Calculated properties

At the r2SCAN+rVV10 level, GaSi2Sb [I-42d] shows a formation enthalpy of 0.11 eV/atom. At the r²SCAN level, YPd2In [P63/mmc] shows a formation enthalpy of -0.88 eV/atom. At the vdW-DF3-opt2 level, 1T-zirconium(IV) selenide shows a formation enthalpy of -1.36 eV/atom. According to r²SCAN, G-phase Ta6Fe16Si7 has a formation enthalpy of -0.31 eV/atom. According to r2SCAN+rVV10, Dy3Pd2In3 [Cmcm] has a formation enthalpy of -0.77 eV/atom. At the r²SCAN level, Hf2ZrC3 [P-3m1] shows a formation enthalpy of -1.06 eV/atom. In the lab, YPb3 (Pm-3m) shows a formation enthalpy of -112.1 kJ/mol (direct isoperibol calorimetry). At the r²SCAN level, YPb3 [Pm-3m] shows a formation enthalpy of -0.36 eV/atom. According to r2SCAN+U, Sr2GaTaO6 [I4/m] has a formation enthalpy of -3.14 eV/atom. At the r2SCANh level, Nb3O [R-3c] shows a formation enthalpy of -0.99 eV/atom. According to r²SCAN, T2-MgAl2C2 [P-3m1] has a formation enthalpy of -0.19 eV/atom. At the r²SCAN level, CaAlGeH [P63mc] shows a formation enthalpy of -0.57 eV/atom. According to r2SCAN+U+rVV10, NdCu3Fe4O12 [Im-3] has a formation enthalpy of -1.58 eV/atom. At the r2SCAN+rVV10 level, CsErO2 [P63/mmc] shows a formation enthalpy of -3.01 eV/atom. According to HSE, Cu2CdGeTeS3 [C2] has a formation enthalpy of -0.45 eV/atom. According to HSE06+D3, LaV3O9 [P21/m] has a formation enthalpy of -2.65 eV/atom. At the vdW-DF3-opt2 level, Mg2Al2Se5 [P-3m1] shows a formation enthalpy of -1.05 eV/atom.